Q: What does GLLB-SC give for AlB3N4 (space group Imm2) (at 3 GPa)?
A: The calculated smallest direct gap is 5.011 eV.

Q: What does PBE0@PBE give for Ba2ZnGe2O7 (space group P-42_1m)?
A: The calculated smallest direct gap is 5.973 eV.

Q: What does DFT (PBE) give for ZrSi5N8 (space group I-4)?
A: The volume is 10.7 Å³ per atom.

Task: estimate the r2SCAN meta-GGA result for TaNbAs2 (space group Imm2) (+0.8% biaxial strain in the (100) plane).
Answer: longest distance from As to its first shell of neighbours 2.632 Å and strain normal to the (100) plane -0.679 %

Task: estimate the PBEsol+D3 result for BSbO4 (space group P6_422).
Answer: electron effective mass 0.39 electron masses

Task: estimate the DFT (PBEsol) result for CaCoF4 (space group Cmmm).
Answer: formation energy -2.71 eV per atom

Q: What does GW (G₀W₀@PBE) give for SnGe3Se4 (space group Pm) (-1.5% uniaxial strain along [010])?
A: The calculated band gap is 0.81 eV.

Task: estimate the DFT (PBEsol) result for Ga5AlN6 (space group R3) (+1% uniaxial strain along [0001]).
Answer: volume 11.3 Å³ per atom

Task: estimate the DFT (PBEsol) result for rhombohedral silver bismuth diselenide (space group R-3m) (remark: without LO-TO splitting).
Answer: highest zone-center phonon 155 cm⁻¹

Task: estimate the r2SCAN meta-GGA result for InGaS3 (space group R32).
Answer: volume 20.2 Å³ per atom

Q: What does DFT (PBE) give for SrPbZr2O6 (space group Pmm2) (+1.6% biaxial strain in the (010) plane, other dimensions held)?
A: The energy relative to the unstrained cell is 5.673 meV/atom and the mean in-plane stress, positive in tension is 3.832 GPa.

Task: estimate the r2SCAN meta-GGA result for a 2D slab of HfZrSn2S8.
Answer: hole mass (harmonic mean over directions) 0.379 m_e

Q: What does TPSS give for Sr2TiCrO6 (space group P4/mmm)?
A: The calculated band gap is 0.00 eV.

Q: What does DFT (PBEsol) give for NbNiSi (space group F-43m) (-0.75% biaxial strain in the (111) plane)?
A: The calculated band gap is 0.00 eV.

Q: What does Stillinger-Weber (force field) give for HgZn5Te6 (space group Cm) (-1% biaxial strain in the (100) plane)?
A: The volume is 28.9 Å³ per atom.

Task: estimate the DFT (PBE) result for ZrTa3Si4 (space group Pmm2).
Answer: density of states within about 0.2 eV of the Fermi level 0.460 states/eV per atom